Task: estimate the optB88-vdW result for ordered Cd0.375Hg0.25Zn0.375S in P3m1, no. 156.
Answer: CBM effective mass 0.09 m_0

Task: estimate the r²SCAN+D3(BJ) result for Cs2I2KNaO in Immm, no. 71.
Answer: CBM effective mass 0.38 m_0

Task: estimate the PBEsol result for Cd3SnTe4 in I-42m.
Answer: CBM effective mass 0.24 m_0

Task: estimate the PBEsol result for ordered TiPtGe0.5Si0.5 in P-4m2, no. 115 (remark: doubtful).
Answer: CBM effective mass 0.54 m_0

Q: What does r2SCAN give for ordered Cs0.5Rb0.5Na0.25Li0.75S in Fmm2, no. 42?
A: The CBM effective mass is 0.34 m_0.

Task: estimate the r2SCAN result for ordered In0.5Ga0.25Al0.25Se in C2, no. 5 (remark: doubtful).
Answer: CBM effective mass 0.36 m_0

Q: What does BEEF-vdW give for AgLaSe3Sr in Cmcm, no. 63?
A: The CBM effective mass is 1.27 m_0.

Task: estimate the TM result for Br3Cl2Cs2OTa in Fmm2, no. 42.
Answer: CBM effective mass 1.46 m_0